Simulation summary

According to r2SCAN+U, CaFeO3 (Pnma) has a G of 84 GPa and an E of 218 GPa.
According to r²SCAN, RbNi12CuZn9Sb2 (Pmm2) has an atomic volume of 14.1 Å^3/atom.
At the r²SCAN level, the He<sub>i</sub> defect in Al<sub>8</sub>CO<sub>4</sub>N<sub>4</sub> (P1, no. 1) shows a He binding energy (one added atom) of -0.43 eV, a partial atomic volume of a single added He atom of 2.3 Å3 and a change in the cell's net magnetic moment due to a single helium interstitial of 0.00 μ_B.
At the optB86b-vdW level, HfTiTe (P4/nmm, no. 129) shows a formation energy of -0.48 eV per atom.
According to r2SCAN+U, NaCrV<sub>4</sub>O<sub>12</sub> (P-1, no. 2) has a maximum local magnetic moment of 2.38 μ_B, a volume magnetization μ<sub>0M</sub> of 0.00 T and a min(E<sub>non</sub>-FM) − E<sub>FM</sub> of -1 meV per magnetic atom.
At the HSE06 level, Ca3Au2O4 (C2/m) shows a calculated minimum direct band gap of 3.55 eV and a calculated energy gap including spin-orbit interaction of 3.27 eV.
According to r²SCAN, the monoclinic Sr<sub>2</sub>FeWO<sub>6</sub> (11-2) surface has a work function φ of 3.65 eV.
At the r²SCAN level, the Se<sub>4</sub>N<sub>4</sub> (100) surface (C2/c, no. 15) (remark: on (100), next to N and Se) shows a r2SCAN final-state (FS) energy of H<sub>2</sub> split into neighbouring adsorbates of 1.09 eV.
According to r²SCAN, the H<sub>i</sub> defect in LiAlSnSiN<sub>4</sub> (I-4, no. 82) has a partial atomic volume of a single added H atom of 9.2 Å3 and a change in the cell's net magnetic moment due to a single hydrogen interstitial of 0.00 μ_B.
According to r2SCAN+rVV10, NiPtTe<sub>2</sub> (R3m, no. 160) has a crystal density of 9.89 g/cm3, an energy relative to competing phases of 79 meV atom⁻¹, a crystal binding energy relative to isolated atoms of 4.25 eV per atom and a density of states at the Fermi level of 0.48 per eV per atom.
At the PBEsol level, CaNiSi<sub>2</sub> (Cmcm, no. 63) shows a G of 57 GPa and an E of 144 GPa.
At the r²SCAN level, SrNbF<sub>6</sub> (R-3m, no. 166) shows a formation energy of -3.62 eV per atom.
At the r²SCAN level, the V<sub>7</sub>Mn<sub>6</sub>Fe<sub>2</sub> (107) surface (I4/mmm, no. 139) shows a surface energy per unit area of 2.50 J m⁻².
At the r²SCAN level, Na2ThOs4Si2P2 (I4/mmm) shows a density of states at the Fermi level of 0.378 per eV per atom.
At the r2SCAN+U level, Sr<sub>8</sub>Fe<sub>7</sub>WO<sub>24</sub> (Pm-3m, no. 221) shows a maximum local magnetic moment of 3.81 μ_B, a volume magnetization μ<sub>0M</sub> of 0.74 T, an absolute value of the spin polarization at E<sub>F</sub> of 100 % and a min(E<sub>non</sub>-FM) − E<sub>FM</sub> of 6 meV per magnetic atom.
According to r²SCAN, Ho<sub>2</sub>ScRu<sub>2</sub>Si<sub>3</sub> (Cmcm, no. 63) has a G of 71 GPa and an E of 179 GPa.
According to PBEsol, ZrFeSi (Pnma, no. 62) has a formation energy of -0.84 eV per atom.
At the r2SCAN+rVV10 level, Sc<sub>3</sub>In<sub>2</sub>Te<sub>6</sub> (C2/m, no. 12) shows a formation energy of -1.06 eV per atom.
According to r²SCAN, the BeRh<sub>2</sub>O<sub>4</sub> (102) surface (Pnma, no. 62) has a surface energy per unit area of 1.70 J m⁻².
According to r²SCAN, Rh2AlSi2 (P-3m1) has a G of 66.7 GPa and an E of 178 GPa.
At the r²SCAN level, CsNaCa<sub>6</sub>Ge<sub>2</sub>As<sub>2</sub> (P2/m, no. 10) shows a bulk modulus B of 23 GPa.
At the r2SCAN+rVV10 level, CsTaMo<sub>3</sub>Se<sub>6</sub>S<sub>2</sub> (P-6m2, no. 187) shows a net magnetic moment μ of 0.00 μ_B/atom.
At the a search for surface states (r2SCAN) level, Ba<sub>4</sub>Ge<sub>5</sub>Si<sub>3</sub>O<sub>20</sub> (P1, no. 1) (remark: may differ on a face or cut of like energy) shows a calculated combined extension of occupied and unoccupied surface states into the gap of 0.37 eV, a calculated extent of occupied surface states into the band gap of 0.21 eV and a calculated energy depth to which empty surface states extend into the bandgap of 0.16 eV.
According to r²SCAN, Mn<sub>4</sub>Rh<sub>3</sub>Te<sub>4</sub> (I-42m, no. 121) has a bulk modulus B of 90 GPa.
At the r2SCANh level, Na<sub>2</sub>Zn<sub>7</sub>Sn<sub>2</sub>As<sub>8</sub> (P-4m2, no. 115) shows a calculated minimum direct band gap of 0.56 eV, a crystal density of 5.27 g/cm3 and an energy relative to competing phases of 15 meV atom⁻¹.
According to r²SCAN, Zr6GeTa2O18 (C2/c) has an atomic volume of 12.1 Å^3/atom.
At the HSE06 level, Y<sub>8</sub>(CN<sub>2</sub>)<sub>3</sub>N<sub>6</sub> (P-31m, no. 162) shows a calculated band gap of 1.55 eV.
At the r2SCAN+rVV10 level, Ac<sub>3</sub>BiSc<sub>2</sub>S<sub>6</sub> (Cmc2<sub>1</sub>, no. 36) shows a formation energy of -2.15 eV per atom.
At the r²SCAN level, Zr<sub>3</sub>Ga (Pm-3n, no. 223) shows a bulk modulus B of 105 GPa.
According to derived from HSE06, and from a hydrogen-like model (on r2SCAN+rVV10's band mass), and from the study of a defect (r2SCAN+rVV10, against HSE06's band edges), Ge on Ga's site in ZnGaSnAs3 (Imm2) has a formation energy of ionized Ge with the Fermi level at the conduction band minimum of 0.47 eV.
According to PBEsol, Fe3Co3As (R-3m) has a crystal density of 7.88 g/cm3, an energy relative to competing phases of 160 meV atom⁻¹ and a density of states at the Fermi level of 0.90 per eV per atom.
At the PBEsol level, Ta<sub>2</sub>MoHg (P4/nmm, no. 129) shows an atomic volume of 17.8 Å^3/atom.